Relaxed structures from a DFT study of these cases:
- an N vacancy with added H near the interface of Si3N4 on the polar faces of GaN
- an N vacancy near the interface of Si3N4 on the polar faces of GaN

They can include metastable forms and reference structures, such as a clean host or a free molecule. Learned potentials proposed many of the starting structures, and made any amorphous part.

A periodic cell (Ga75H22N145Si50, charge -2), relaxed in r2SCAN:
292
Lattice="11.4786 0 0 -0.4415 11.4701 0 -0.2932 -0.2245 23.9293" pbc="T T T"
H 7.235 10.294 0.011
N 10.163 1.215 0.438
N 0.034 6.609 0.54
N 9.182 4.385 0.676
N 1.689 0.409 0.819
N 6.993 1.944 0.786
N 3.84 2.693 0.841
N 0.766 3.545 0.831
N 6.134 4.958 0.765
N 3.066 5.75 0.845
N 2.172 8.836 0.814
N 10.539 9.616 0.769
N 4.302 11.074 0.782
N 8.301 7.333 0.912
N 5.26 8.056 0.878
N 7.417 10.387 0.999
Ga 8.736 2.476 1.256
Ga 10.134 7.819 1.338
Ga 9.232 10.951 1.314
Ga 0.408 1.653 1.357
Ga 5.694 3.148 1.415
Ga 10.949 4.845 1.413
Ga 4.755 6.239 1.42
Ga 1.795 7.006 1.351
Ga 0.845 10.161 1.377
Ga 6.529 0.255 1.454
Ga 3.368 0.88 1.46
Ga 2.587 4.066 1.467
Ga 7.847 5.536 1.456
Ga 6.994 8.596 1.539
Ga 3.919 9.317 1.491
N 0.359 1.701 3.326
N 8.796 2.472 3.261
N 10.968 4.784 3.32
N 1.711 7.06 3.323
N 10.108 7.809 3.289
N 0.818 10.091 3.342
N 9.218 10.906 3.286
N 6.533 0.168 3.397
N 3.469 0.916 3.404
N 5.654 3.228 3.369
N 2.574 3.97 3.4
N 7.874 5.51 3.362
N 4.824 6.287 3.38
N 6.998 8.586 3.435
N 3.915 9.334 3.405
Ga 1.679 0.41 4.005
Ga 10.093 1.204 3.995
Ga 7.014 1.965 3.973
Ga 3.901 2.7 4.04
Ga 0.808 3.466 3.999
Ga 9.209 4.235 3.987
Ga 6.108 4.997 4.033
Ga 3.033 5.773 3.986
Ga -0.034 6.554 3.976
Ga 8.338 7.299 3.988
Ga 2.124 8.832 4.019
Ga 10.533 9.612 3.967
Ga 7.453 10.391 4.012
Ga 5.237 8.055 4.069
Ga 4.343 11.127 4.063
N 10.092 1.184 5.946
N 7.009 1.949 5.93
N 0.82 3.446 5.941
N 9.212 4.237 5.924
N 3.039 5.756 5.933
N -0.026 6.502 5.889
N 8.319 7.293 5.899
N 10.523 9.591 5.91
N 1.68 0.399 5.969
N 3.902 2.697 5.982
N 6.125 4.992 5.965
N 5.242 8.061 5.997
N 2.135 8.841 5.956
N 7.447 10.368 5.953
N 4.341 11.124 5.995
Ga 10.102 7.767 6.498
Ga 6.56 0.17 6.613
Ga 3.438 0.919 6.642
Ga 8.764 2.456 6.603
Ga 5.675 3.206 6.609
Ga 2.576 3.982 6.615
Ga 10.989 4.729 6.578
Ga 7.895 5.531 6.6
Ga 4.793 6.261 6.612
Ga 1.726 7.042 6.576
Ga 7.033 8.572 6.617
Ga 3.901 9.333 6.624
Ga 0.793 10.088 6.645
Ga 9.211 10.866 6.608
Ga 0.376 1.678 6.651
N 10.122 7.684 8.355
N 8.755 2.455 8.543
N 5.659 3.202 8.549
N 11.005 4.691 8.502
N 7.892 5.551 8.525
N 4.8 6.253 8.543
N 1.763 7.049 8.491
N 9.209 10.857 8.545
N 6.539 0.169 8.558
N 3.422 0.914 8.588
N 0.381 1.659 8.614
N 2.572 3.976 8.563
N 7.04 8.583 8.56
N 3.907 9.326 8.55
N 0.766 10.059 8.621
Ga 9.214 4.276 9.132
Ga -0.006 6.506 9.1
Ga 5.259 8.045 9.148
Ga 10.07 1.163 9.229
Ga 6.99 1.949 9.206
Ga 3.886 2.708 9.227
Ga 6.146 4.991 9.172
Ga 3.023 5.764 9.216
Ga 2.143 8.807 9.242
Ga 10.438 9.443 9.158
Ga 7.446 10.377 9.227
Ga 4.317 11.108 9.195
Ga 1.676 0.361 9.324
Ga 0.827 3.452 9.272
Ga 8.417 7.375 9.331
N 9.626 8.627 10.694
H 10.212 7.771 10.813
N 0.078 6.508 10.958
N 9.187 4.39 11.052
N 6.145 4.956 11.109
N 5.299 8.015 11.071
N 4.253 11.089 11.133
N 10.002 1.26 11.155
N 6.978 1.952 11.17
N 3.887 2.737 11.179
N 3.044 5.772 11.152
N 2.264 8.793 11.173
N 7.328 10.39 11.158
N 1.719 0.387 11.298
N 0.817 3.458 11.261
Ga 10.977 4.892 11.627
Ga 7.869 5.8 11.607
Ga 7.124 8.492 11.627
Ga 6.435 0.148 11.744
Ga 8.748 2.62 11.708
Ga 4.822 6.231 11.696
Ga 4.008 9.248 11.746
Ga 5.661 3.222 11.77
Ga 1.666 7.046 11.789
Ga 3.473 0.96 11.854
Ga 0.315 1.646 11.876
Ga 2.582 4.042 11.913
Ga 1.062 10.019 12.142
Ga 8.945 11.103 12.087
Ga 10.343 9.307 12.416
H 0.161 1.517 13.422
H 3.843 1.199 13.486
N 6.053 0.048 13.587
N 8.884 3.012 13.572
N 10.813 5.246 13.575
N 8.132 5.866 13.572
N 5.043 6.111 13.604
N 7.031 8.317 13.561
N 1.444 7.183 13.746
N 10.049 7.908 13.676
N 5.54 3.178 13.842
N 2.942 4.289 13.804
N 4.131 8.67 13.753
H 0 4.585 13.995
Si 9.159 4.64 14.039
N 8.893 0.177 14.095
H 6.516 3.396 14.074
Si 8.455 7.486 14.119
H 4.328 9.618 14.112
N 1.81 9.889 14.102
Si -0.184 6.889 14.227
Si 5.553 7.617 14.172
Si 4.553 4.671 14.342
H 0.424 2.686 14.436
Si 2.464 8.347 14.51
H 9.226 11.111 14.512
Si 5.448 1.376 14.555
Si 6.868 11.299 14.708
Si 8.72 1.833 14.796
N 0.545 3.408 15.155
Si 2.171 3.909 15.264
Si 0.952 10.617 15.296
N 7.11 1.493 15.351
N 1.499 0.834 15.537
N 9.206 4.383 15.72
N 10.699 10.64 15.682
N 4.597 0.443 15.949
N 3.369 2.735 15.857
N 5.721 7.661 15.902
N 8.477 7.897 15.856
N 10.052 1.88 15.955
N -0.37 6.804 16.01
N 6.551 10.206 15.953
N 4.704 4.835 16.088
Si 10.603 3.494 16.161
N 2.833 8.016 16.211
Si -0.14 0.817 16.265
Si 2.995 1.182 16.313
H 9.049 5.167 16.338
N 1.953 5.25 16.41
Si 7.048 8.619 16.435
Si 9.818 7.604 16.879
Si 4.409 7.921 16.914
Si 5.233 10.869 16.941
H 6.373 2.038 17.038
Si 4.536 3.346 16.987
N 1.312 10.054 16.957
Si 0.5 5.768 17.144
Si 3.452 5.4 17.201
Si -0.351 10.212 17.307
N 11.062 4.226 17.613
Si 2.526 9.151 17.619
N 4.261 9.561 17.574
N 5.683 2.359 17.735
H 6.811 6.053 17.832
N 10.317 8.924 17.948
N -0.167 0.328 18.003
N 2.565 1.37 17.956
N 9.4 6.455 18.081
N 4.096 6.686 18.116
N 6.857 0.126 18.191
N 3.497 4.01 18.209
N 7.093 8.774 18.157
H 1.986 0.643 18.348
H 8.763 2.14 18.618
N 0.612 6.746 18.598
Si 7.932 6 18.781
Si 2.665 2.746 18.947
Si 7.372 10.363 18.887
Si 10.06 3.89 19.046
N 9.632 2.21 19.144
Si 5.924 1.279 19.152
N 8.351 4.433 19.328
Si 10.356 0.687 19.42
Si 10.567 6.516 19.364
N 2.12 8.834 19.36
N 8.978 10.67 19.519
Si 10.116 9.296 19.644
Si 6.505 8.127 19.716
Si 4.283 6.272 19.831
N 4.977 -0.059 19.959
N 1.283 3.028 19.97
Si 1.608 7.26 19.954
N 3.79 2.313 20.149
N 10.92 4.981 20.078
N 5.431 4.9 20.183
N 7.501 6.86 20.243
N 2.569 5.854 20.285
N 9.905 7.77 20.323
N 4.902 7.919 20.287
N 6.638 9.753 20.322
N 6.396 2.476 20.375
Si 7.112 4.043 20.431
N 2.143 0.31 20.52
Si 1.114 4.651 20.614
N -0.024 9.883 20.607
Si 1.722 10.055 20.591
Si 3.774 0.745 20.799
Si 4.895 3.365 20.765
Si 4.783 9.735 20.806
N 10.989 0.93 21.138
Si 1.13 1.592 21.055
H -0.382 10.701 21.117
Si 8.696 7.368 21.466
H 0.165 8.224 21.534
N 0.706 7.36 21.578
N 3.141 9.867 21.687
Si 7.261 10.09 21.918
N 8.363 0.281 22.149
N 7.366 4.296 22.172
N 0.77 4.82 22.323
N 8.206 8.741 22.319
N 4.52 3.628 22.425
N 9.544 6.019 22.363
N 5.533 10.144 22.409
H 7.568 0.813 22.525
N 4.082 0.93 22.477
Si 9.806 1.249 22.501
N 1.68 2.293 22.537
N 10.124 3.024 22.518
H 5.502 6.109 22.576
Si -0.166 6.227 22.653
Si 8.97 4.385 22.834
Si 5.791 4.709 22.95
Si 0.384 3.34 23.042
Si 4.052 10.818 22.963
Si 3.431 2.394 23.051
H 1.942 8.615 23.722
H 10.17 9.379 23.677
H 7.954 7.252 23.831
H 4.995 7.879 23.788

A periodic cell (Ga75H22N145Si50, charge -2), relaxed in r2SCAN:
292
Lattice="11.4786 0 0 -0.4415 11.4701 0 -0.2932 -0.2245 23.9293" pbc="T T T"
H 7.236 10.294 0.018
N 10.163 1.221 0.44
N 0.034 6.62 0.541
N 9.182 4.393 0.681
N 1.687 0.423 0.828
N 6.992 1.949 0.783
N 3.836 2.704 0.838
N 0.763 3.555 0.833
N 6.131 4.968 0.763
N 3.058 5.765 0.847
N 2.171 8.847 0.824
N 10.541 9.627 0.777
N 4.302 11.08 0.784
N 8.303 7.345 0.919
N 5.264 8.069 0.886
N 7.417 10.393 1.005
Ga 8.735 2.485 1.254
Ga 10.135 7.831 1.347
Ga 9.231 10.962 1.319
Ga 0.405 1.667 1.364
Ga 5.692 3.155 1.407
Ga 10.95 4.863 1.417
Ga 4.749 6.252 1.414
Ga 1.788 7.019 1.365
Ga 0.846 10.174 1.385
Ga 6.531 0.262 1.457
Ga 3.37 0.89 1.46
Ga 2.583 4.079 1.468
Ga 7.845 5.55 1.458
Ga 3.918 9.327 1.499
Ga 6.997 8.604 1.557
N 0.357 1.73 3.334
N 8.795 2.487 3.258
N 10.969 4.819 3.327
N 1.697 7.081 3.34
N 10.109 7.837 3.299
N 9.217 10.928 3.29
N 6.536 0.18 3.402
N 3.474 0.934 3.403
N 5.652 3.239 3.358
N 2.569 3.994 3.404
N 7.872 5.533 3.37
N 4.811 6.31 3.376
N 3.914 9.35 3.413
N 0.823 10.113 3.35
N 7.003 8.599 3.454
Ga 1.681 0.438 4.002
Ga 10.091 1.225 4
Ga 7.013 1.98 3.971
Ga 3.897 2.722 4.035
Ga 0.801 3.499 4.01
Ga 9.214 4.25 3.976
Ga 6.092 5.013 4.011
Ga 3.023 5.798 3.997
Ga -0.047 6.588 4.011
Ga 8.352 7.321 4.013
Ga 2.124 8.85 4.032
Ga 10.536 9.642 3.97
Ga 7.458 10.407 4.024
Ga 5.237 8.07 4.074
Ga 4.345 11.143 4.067
N 7.008 1.965 5.929
N 9.221 4.25 5.909
N 6.092 5.008 5.933
N 3.017 5.797 5.949
N -0.057 6.566 5.939
N 8.351 7.317 5.936
N 10.538 9.653 5.909
N 1.686 0.449 5.962
N 10.091 1.212 5.954
N 3.893 2.729 5.974
N 0.804 3.503 5.957
N 5.245 8.081 6.002
N 2.136 8.864 5.972
N 7.459 10.382 5.971
N 4.345 11.143 6.001
Ga 7.871 5.515 6.529
Ga 6.566 0.183 6.619
Ga 3.446 0.95 6.636
Ga 0.376 1.724 6.642
Ga 8.761 2.482 6.603
Ga 5.668 3.222 6.599
Ga 2.572 4.015 6.616
Ga 10.971 4.787 6.608
Ga 4.783 6.285 6.616
Ga 1.705 7.076 6.617
Ga 10.117 7.876 6.572
Ga 7.032 8.584 6.623
Ga 3.905 9.351 6.636
Ga 0.811 10.14 6.64
Ga 9.223 10.897 6.628
N 7.825 5.479 8.42
N 8.75 2.484 8.543
N 5.648 3.192 8.535
N 4.777 6.274 8.546
N 1.708 7.087 8.548
N 10.143 7.944 8.469
N 6.559 0.154 8.565
N 3.447 0.95 8.579
N 0.385 1.73 8.605
N 2.565 4.014 8.566
N 10.969 4.804 8.55
N 7.056 8.553 8.576
N 3.916 9.333 8.563
N 0.834 10.152 8.599
N 9.223 10.906 8.574
Ga 8.401 7.224 9.149
Ga 10.077 1.225 9.214
Ga 6.987 1.949 9.204
Ga 3.881 2.737 9.23
Ga 9.171 4.307 9.157
Ga 6.102 4.981 9.163
Ga 3.002 5.802 9.221
Ga -0.091 6.637 9.18
Ga 5.266 8.051 9.196
Ga 2.145 8.854 9.247
Ga 7.466 10.352 9.229
Ga 4.324 11.123 9.191
Ga 1.707 0.445 9.307
Ga 0.809 3.53 9.26
Ga 10.553 9.67 9.307
H 9.216 6.611 10.34
N 10.041 1.27 11.146
N 9.128 4.364 11.075
N 6.028 4.896 11.091
N -0.072 6.705 11.095
N 5.261 8.047 11.109
N 4.269 11.094 11.123
N 6.971 1.927 11.167
N 3.85 2.744 11.18
N 0.788 3.563 11.247
N 2.985 5.814 11.159
N 2.162 8.853 11.2
N 7.429 10.357 11.165
N 1.73 0.473 11.288
N 10.635 9.857 11.335
Ga 10.899 4.936 11.633
Ga 7.718 5.793 11.624
Ga 6.489 0.096 11.716
Ga 8.739 2.59 11.704
Ga 4.796 6.253 11.7
Ga 9.934 8.056 11.726
Ga 7.243 8.358 11.687
Ga 5.632 3.174 11.776
Ga 1.656 7.074 11.829
Ga 3.965 9.269 11.759
Ga 9.12 10.995 11.844
Ga 3.498 0.968 11.866
Ga 0.328 1.737 11.853
Ga 2.576 4.069 11.92
Ga 0.957 10.138 12.024
H 0.191 1.56 13.396
H 3.868 1.144 13.472
N 6.087 -0.049 13.55
N 8.917 2.957 13.564
N 10.786 5.217 13.583
N 8.092 5.82 13.604
N 5.018 6.102 13.609
N 10.032 7.869 13.677
N 6.991 8.329 13.657
N 2.949 4.266 13.805
N 1.42 7.125 13.767
N 4.067 8.672 13.771
N 9.006 0.002 13.948
N 5.566 3.12 13.871
H -0.018 4.548 13.971
Si 9.13 4.597 14.048
N 1.598 9.823 13.991
H 6.544 3.358 14.077
Si 8.421 7.449 14.145
H 4.278 9.616 14.131
Si 5.516 7.612 14.195
Si 4.561 4.645 14.346
Si -0.212 6.851 14.261
H 0.432 2.672 14.437
Si 5.552 1.297 14.538
Si 2.399 8.335 14.493
H 9.31 10.966 14.47
Si 6.945 11.146 14.614
Si 8.801 1.708 14.709
N 0.544 3.394 15.158
N 7.218 1.354 15.272
Si 2.17 3.895 15.266
Si 0.894 10.592 15.266
N 1.506 0.802 15.517
N 9.193 4.348 15.729
N 10.667 10.636 15.695
N 4.635 0.431 15.914
N 10.072 1.837 15.916
N 3.355 2.722 15.86
N 5.691 7.629 15.925
N 8.478 7.853 15.88
N 6.584 10.165 15.949
N -0.376 6.78 16.031
N 4.709 4.814 16.09
Si 10.592 3.465 16.154
N 2.802 8.032 16.198
Si -0.122 0.805 16.277
Si 3.011 1.159 16.286
H 9.052 5.147 16.33
N 1.955 5.235 16.414
Si 7.038 8.572 16.437
Si 9.816 7.578 16.901
Si 4.378 7.916 16.914
N 1.292 10.036 16.921
Si 5.264 10.85 16.918
H 6.4 2.021 17.041
Si 4.537 3.322 16.974
Si 3.455 5.376 17.204
Si 0.5 5.739 17.153
Si -0.362 10.198 17.31
N 11.057 4.196 17.61
Si 2.513 9.158 17.607
N 4.251 9.564 17.557
N 5.694 2.338 17.716
H 6.81 6.04 17.842
N 2.592 1.333 17.94
N -0.155 0.316 18.012
N 10.319 8.907 17.957
N 9.401 6.432 18.101
N 4.067 6.678 18.114
N 6.862 0.108 18.183
N 3.507 3.985 18.207
N 7.087 8.751 18.161
H 2.035 0.597 18.346
H 8.754 2.12 18.619
N 0.609 6.724 18.604
Si 7.929 5.984 18.793
Si 2.67 2.718 18.935
Si 7.373 10.342 18.882
Si 10.055 3.873 19.044
Si 5.925 1.26 19.146
N 9.627 2.192 19.137
N 8.348 4.416 19.333
N 2.107 8.833 19.35
Si 10.355 0.674 19.423
Si 10.568 6.497 19.379
N 8.979 10.656 19.518
Si 6.503 8.112 19.72
Si 10.116 9.283 19.653
Si 4.276 6.262 19.828
Si 1.608 7.251 19.948
N 4.979 -0.072 19.959
N 1.29 3.012 19.961
N 3.794 2.295 20.142
N 10.919 4.957 20.08
N 5.429 4.89 20.177
N 2.567 5.843 20.285
N 7.499 6.848 20.254
N 9.906 7.758 20.331
N 4.897 7.909 20.284
N 6.639 9.741 20.323
N 6.393 2.463 20.367
Si 7.111 4.027 20.434
N 2.143 0.302 20.518
Si 1.117 4.637 20.611
N -0.027 9.874 20.618
Si 1.719 10.047 20.593
Si 3.775 0.731 20.8
Si 4.891 3.355 20.757
Si 4.783 9.726 20.807
N 10.988 0.924 21.139
Si 1.129 1.585 21.052
H -0.385 10.692 21.127
Si 8.695 7.359 21.473
H 0.169 8.219 21.533
N 0.709 7.354 21.574
N 3.14 9.862 21.685
Si 7.261 10.082 21.919
N 8.363 0.273 22.152
N 7.364 4.287 22.174
N 0.771 4.815 22.322
N 8.206 8.734 22.324
N 4.518 3.624 22.418
N 9.546 6.013 22.366
N 5.532 10.136 22.41
H 7.568 0.805 22.528
N 4.078 0.926 22.478
Si 9.805 1.246 22.503
N 1.675 2.289 22.535
N 10.121 3.021 22.52
H 5.499 6.107 22.566
Si -0.162 6.224 22.654
Si 8.969 4.382 22.837
Si 5.788 4.708 22.945
Si 3.427 2.393 23.048
Si 0.381 3.338 23.043
Si 4.052 10.815 22.965
H 1.94 8.621 23.732
H 10.175 9.389 23.685
H 7.955 7.275 23.839
H 5.006 7.902 23.796

A periodic cell (Ga75H22N145Si50, charge -1, net moment 1 μB), relaxed in r2SCAN:
292
Lattice="11.4786 0 0 -0.4415 11.4701 0 -0.2932 -0.2245 23.9293" pbc="T T T"
H 7.228 10.293 0.015
N 10.16 1.214 0.44
N 0.031 6.608 0.542
N 9.181 4.384 0.679
N 1.685 0.409 0.826
N 6.989 1.944 0.791
N 3.837 2.692 0.843
N 0.763 3.544 0.833
N 6.13 4.958 0.768
N 2.167 8.836 0.821
N 10.535 9.615 0.774
N 4.299 11.073 0.783
N 3.061 5.75 0.852
N 8.297 7.332 0.916
N 5.256 8.056 0.884
N 7.412 10.386 1.003
Ga 8.733 2.476 1.254
Ga 10.13 7.818 1.34
Ga 9.228 10.95 1.315
Ga 0.404 1.653 1.357
Ga 5.69 3.148 1.415
Ga 10.947 4.846 1.415
Ga 4.75 6.239 1.42
Ga 1.789 7.006 1.356
Ga 0.839 10.16 1.38
Ga 6.525 0.254 1.454
Ga 3.366 0.879 1.46
Ga 2.583 4.064 1.468
Ga 7.843 5.536 1.457
Ga 6.99 8.595 1.543
Ga 3.914 9.317 1.493
N 0.353 1.703 3.33
N 8.791 2.472 3.265
N 10.963 4.788 3.325
N 1.701 7.061 3.332
N 10.101 7.81 3.295
N 0.809 10.091 3.349
N 9.213 10.906 3.291
N 6.526 0.168 3.402
N 3.464 0.916 3.407
N 5.649 3.228 3.371
N 2.568 3.971 3.403
N 7.868 5.511 3.366
N 4.816 6.289 3.384
N 6.991 8.586 3.441
N 3.908 9.335 3.41
Ga 1.673 0.412 4.001
Ga 10.087 1.205 3.992
Ga 7.008 1.965 3.97
Ga 3.895 2.701 4.037
Ga 0.802 3.469 3.997
Ga 9.204 4.236 3.984
Ga 6.1 4.998 4.028
Ga 3.025 5.775 3.985
Ga -0.044 6.558 3.984
Ga 8.333 7.3 3.99
Ga 2.117 8.833 4.019
Ga 10.525 9.611 3.969
Ga 7.447 10.392 4.009
Ga 5.229 8.056 4.069
Ga 4.337 11.128 4.064
N 10.087 1.186 5.949
N 7.002 1.948 5.934
N 0.812 3.452 5.944
N 9.205 4.237 5.927
N 3.026 5.762 5.938
N -0.043 6.512 5.906
N 8.31 7.294 5.908
N 10.513 9.589 5.921
N 1.674 0.403 5.971
N 3.894 2.7 5.983
N 6.112 4.992 5.964
N 5.23 8.064 6.002
N 2.125 8.843 5.962
N 7.439 10.369 5.956
N 4.335 11.125 6.002
Ga 10.086 7.772 6.517
Ga 6.553 0.169 6.611
Ga 3.431 0.922 6.637
Ga 0.371 1.684 6.642
Ga 8.759 2.456 6.596
Ga 5.667 3.206 6.601
Ga 2.569 3.986 6.609
Ga 10.982 4.734 6.576
Ga 7.881 5.526 6.585
Ga 4.782 6.262 6.606
Ga 1.715 7.047 6.58
Ga 7.02 8.576 6.609
Ga 3.888 9.335 6.623
Ga 0.785 10.094 6.637
Ga 9.204 10.869 6.599
N 10.086 7.697 8.394
N 8.753 2.455 8.545
N 5.654 3.198 8.546
N 10.998 4.703 8.506
N 7.875 5.538 8.515
N 4.788 6.254 8.542
N 1.744 7.059 8.502
N 9.201 10.864 8.543
N 6.537 0.163 8.567
N 3.417 0.918 8.59
N 0.379 1.669 8.614
N 2.567 3.983 8.563
N 7.022 8.587 8.562
N 3.886 9.328 8.558
N 0.754 10.071 8.622
Ga 9.21 4.274 9.12
Ga -0.023 6.516 9.112
Ga 5.238 8.047 9.14
Ga 10.073 1.167 9.209
Ga 6.986 1.948 9.198
Ga 3.882 2.714 9.22
Ga 6.128 4.985 9.163
Ga 3.011 5.772 9.211
Ga 2.12 8.82 9.244
Ga 10.43 9.464 9.154
Ga 7.447 10.376 9.22
Ga 4.31 11.111 9.188
Ga 1.674 0.369 9.311
Ga 0.824 3.463 9.264
Ga 8.366 7.338 9.293
H 10.184 7.819 10.839
N 9.682 8.729 10.752
N 9.191 4.387 11.042
N 0.051 6.532 10.974
N 6.145 4.961 11.104
N 5.281 8.022 11.068
N 4.256 11.088 11.13
N 10.024 1.251 11.151
N 6.984 1.949 11.167
N 3.893 2.752 11.175
N 3.034 5.789 11.151
N 2.211 8.827 11.195
N 7.36 10.388 11.177
N 1.728 0.412 11.298
N 0.819 3.472 11.259
Ga 10.978 4.9 11.627
Ga 7.871 5.78 11.601
Ga 7.11 8.479 11.613
Ga 6.434 0.148 11.74
Ga 8.749 2.624 11.695
Ga 4.816 6.232 11.696
Ga 3.991 9.252 11.747
Ga 5.667 3.224 11.771
Ga 1.655 7.049 11.791
Ga 3.495 0.982 11.858
Ga 0.332 1.675 11.88
Ga 2.587 4.053 11.916
Ga 8.93 11.152 12.059
Ga 1.123 10.124 12.189
Ga 10.396 9.274 12.447
H 0.168 1.506 13.418
H 3.825 1.181 13.473
N 7.038 8.308 13.545
N 6.072 0.044 13.582
N 8.911 2.999 13.556
N 10.82 5.244 13.576
N 8.144 5.855 13.555
N 5.05 6.107 13.6
N 1.439 7.189 13.745
N 10.055 7.903 13.679
N 4.13 8.671 13.748
N 2.95 4.292 13.803
N 5.556 3.167 13.85
N 8.934 0.13 14.05
H 0.008 4.582 13.996
Si 9.171 4.63 14.034
H 6.531 3.394 14.077
Si 8.452 7.471 14.118
H 4.33 9.616 14.113
N 1.799 9.889 14.093
Si -0.177 6.876 14.245
Si 5.555 7.613 14.169
Si 4.56 4.668 14.348
H 0.438 2.68 14.439
Si 2.469 8.34 14.511
H 9.26 11.086 14.521
Si 5.493 1.373 14.568
Si 6.894 11.272 14.691
Si 8.755 1.816 14.774
N 0.553 3.409 15.15
N 7.16 1.467 15.334
Si 2.179 3.911 15.266
Si 0.956 10.618 15.305
N 1.513 0.832 15.534
N 9.207 4.37 15.712
N 10.704 10.641 15.677
N 8.481 7.883 15.849
N 4.622 0.451 15.94
N 10.07 1.869 15.935
N 3.378 2.739 15.853
N 5.726 7.661 15.894
N 6.573 10.199 15.947
N -0.369 6.795 16.012
N 4.712 4.837 16.088
Si 10.61 3.488 16.159
N 2.838 8.019 16.203
Si -0.124 0.816 16.273
Si 3.011 1.186 16.309
H 9.042 5.149 16.336
N 1.958 5.252 16.407
Si 7.055 8.609 16.439
Si 9.819 7.594 16.884
Si 4.414 7.92 16.911
N 1.313 10.042 16.948
Si 5.251 10.868 16.941
Si 4.544 3.348 16.988
H 6.398 2.049 17.054
Si 3.456 5.4 17.204
Si 0.505 5.759 17.151
Si -0.351 10.205 17.308
N 11.064 4.219 17.61
Si 2.532 9.15 17.622
N 4.266 9.563 17.56
N 5.692 2.361 17.734
H 6.815 6.047 17.831
N 2.579 1.366 17.95
N 10.313 8.919 17.943
N -0.16 0.323 18.001
N 9.402 6.445 18.081
N 4.098 6.688 18.112
N 6.86 0.124 18.187
N 3.501 4.008 18.206
N 7.096 8.77 18.156
H 2.016 0.632 18.35
H 8.752 2.136 18.639
N 0.613 6.745 18.596
Si 7.933 5.993 18.785
Si 2.673 2.742 18.947
Si 7.376 10.361 18.888
Si 10.061 3.885 19.048
N 9.637 2.205 19.136
Si 5.922 1.276 19.157
N 8.354 4.427 19.33
Si 10.36 0.684 19.422
Si 10.57 6.51 19.367
N 2.124 8.832 19.355
N 8.982 10.667 19.513
Si 10.116 9.291 19.644
Si 6.508 8.123 19.719
Si 4.286 6.27 19.832
N 4.98 -0.066 19.957
N 1.292 3.024 19.969
Si 1.61 7.258 19.954
N 3.805 2.304 20.139
N 10.926 4.975 20.076
N 5.433 4.896 20.18
N 7.504 6.856 20.243
N 2.572 5.852 20.28
N 9.905 7.765 20.32
N 4.904 7.917 20.284
N 6.642 9.75 20.322
N 6.403 2.472 20.377
Si 7.116 4.039 20.435
N 2.146 0.309 20.515
Si 1.12 4.647 20.616
N -0.021 9.881 20.6
Si 1.725 10.053 20.59
Si 3.778 0.739 20.799
Si 4.899 3.361 20.767
Si 4.785 9.731 20.808
N 10.992 0.927 21.137
Si 1.133 1.589 21.055
H -0.38 10.697 21.113
Si 8.698 7.364 21.469
H 0.166 8.221 21.531
N 0.707 7.357 21.574
N 3.142 9.865 21.685
Si 7.263 10.087 21.92
N 8.364 0.277 22.146
N 7.366 4.295 22.175
N 0.772 4.817 22.324
N 8.208 8.738 22.319
N 4.519 3.626 22.424
N 9.546 6.016 22.362
N 5.534 10.141 22.409
H 7.566 0.813 22.511
N 4.082 0.928 22.477
Si 9.806 1.247 22.502
N 1.679 2.29 22.538
N 10.124 3.022 22.518
H 5.5 6.108 22.576
Si -0.164 6.224 22.654
Si 8.97 4.383 22.837
Si 0.383 3.338 23.043
Si 5.789 4.709 22.951
Si 4.052 10.816 22.965
Si 3.43 2.392 23.052
H 1.936 8.614 23.729
H 10.167 9.377 23.682
H 7.95 7.253 23.834
H 4.991 7.88 23.793
